First-principles data

La₃LuO₆ (Pm, monoclinic) by hybrid DFT (HSE06) => calculated widest DOS gap near the Fermi level E_F 5.274 eV, calculated energy separation between the highest filled and lowest empty states 5.274 eV
Ba₂LaRuO₆ (R-3, rhombohedral), Se atom occupying an O lattice site (Se_{O}), 1-in-18 replacement by ωB97X (remark: not the ground state) => calculated widest DOS gap near the Fermi level E_F 6.078 eV, calculated energy separation between the highest filled and lowest empty states 6.078 eV, net magnetic moment of the simulation cell (spin only) 9 μ_B, largest local magnetic moment (spin contribution) 2.267 μ_B
wurtzite-stannite Cu₂ZnGeS₄ (Pmn2₁, orthorhombic) by hybrid DFT (HSE06) => calculated widest DOS gap near the Fermi level E_F 1.845 eV, calculated energy separation between the highest filled and lowest empty states 1.845 eV; vs measured: band gap = 2.07 eV (wurtz-stannite, indirect, E parallel to a, extrapolated to 0 K, polarised optical absorption)
Ag₃AsS₄ (Pmn2₁, orthorhombic) by DD-r2SCANH => calculated widest DOS gap near the Fermi level E_F 1.814 eV, calculated energy separation between the highest filled and lowest empty states 1.814 eV